r2SCAN+SOC run on hP12-tungsten diboride, Te_B center (site 2 of 3), site fraction 1/32 finished: substitution energy E_sub = 10.4 eV
DFT (PBEsol) run on TiCrMnAl [#216], (110) face, 8.4 Å slab finished: work function Φ = 4.5 eV
DFT (PBEsol) run on CdSn4Te5 [#139], (110) face, 9.4 Å slab finished: work function Φ = 4.1 eV
SevenNet-l3i5 (machine-learned potential) run on HgFeC4N4S4 [#82], C_N^{0} center, 28-atom supercell, referenced to the pure elements finished: E_form = 2.8 eV
DFT (PBEsol) run on KCaSbI6 [#149], (11-20) face, 15.7 Å slab finished: VBM depth below vacuum = 6.2 eV
PBEsol+DMFT run on YH6Cu3O6Cl3 [#164] (remark: not the ground state) finished: largest screened d-shell local moment in the paramagnetic phase = 0.884 μB, largest equal-time local magnetic moment of any d shell = 0.949 μB
vdW-DF2 run on L12 Ni3In, Ga_In center, site fraction 1/8 finished: N(E) within ~0.4 eV of E_F = 1.106 states/eV per atom, spin polarization around the Fermi energy = -22.59 %, net spin magnetization integrated over the cell = 4.515 μB, highest spin moment of any atom = 0.215 μB
hybrid DFT (HSE06) run on Fe4Co3NiB4 [#38], V_Co^{0} center (next to 4 B, 4 Co, 4 Fe and 3 Ni), periodic cell with 36 atoms (remark: doubtful: the cells may be in different spin or electronic states, so their differences needn't come from the stated change) finished: N(E) within ~0.4 eV of E_F = 0.268 states/eV per atom, spin polarization around the Fermi energy = -10.92 %, net spin magnetization integrated over the cell = 45.66 μB, highest spin moment of any atom = 2.975 μB
BLYP run on V2Pt3Zn [P4/mmm], (110) surface, 5.8 Å film finished: work function Φ = 4.2 eV
hybrid DFT (HSE06) run on Pb4CdS5 [#71], (010) face, 11.7 Å slab finished: electron affinity = 2.9 eV
DFT (r2SCAN) run on Ti2Rh9Cu [#123], V_Rh^{0} center (site 4 of 4), 48-atom supercell, referenced to the pure elements finished: E_form = 2.0 eV
r2SCAN+rVV10 run on Ni3Cu2Ga [#65], V_Ni^{0} center (next to 6 Cu, 2 Ga and 4 Ni), 36-atom supercell, referenced to the pure elements finished: E_form = 1.3 eV